First-principles data

* Mn-Pt-Be compound MnPtBe (P-62m): DFT-r2SCAN maximum magnetic moment on an individual atom 3.89 μB, saturation magnetisation μ_0M_s 0.40 T, Fermi-level spin polarization magnitude 4 %, energy by which FM order is favored over the best competing order -28 meV per magnetic atom
* promethium ruthenium phosphide PmRu2P2 (I4/mmm): DFT-r2SCAN calculated density 8.38 g/cc, electronic DOS g(E_F) 0.418 per eV per atom